First-principles data

r²SCAN predicts that Hf3TaRu4 (P4/mmm, tetragonal) (remark: metallic, and in good metals electrons carry most of the heat) has a B/G of 2.34, a longitudinal wave velocity of 4.98 km/s, a transverse sound velocity of 2.60 km/s, an average acoustic velocity of 2.91 km/s, a Θ_D of 340 K and a minimum lattice thermal conductivity κ_min of 0.87 W/mK.
r2SCAN+rVV10 gives C14H8Cl2O2 (P2/c, monoclinic) a B/G of 2.33, a longitudinal wave velocity of 3.55 km/s, a transverse sound velocity of 1.85 km/s, an average acoustic velocity of 2.07 km/s, a Θ_D of 280 K and a minimum lattice thermal conductivity κ_min of 0.83 W/mK.